Simulation summary

HISS run on m-hafnia, point defect Ag_Hf, total magnetic moment 1 μB for q = 0 and 0 μB for q = -1 (remark: one charge is never the lowest (negative U); the host also self-traps holes; such values missed their lab check) finished: vertical PL energy, valence band hole captured by the defect at q = -1 = 0.22 eV, vertical optical transition energy for hole ionization at q = 0 = 3.21 eV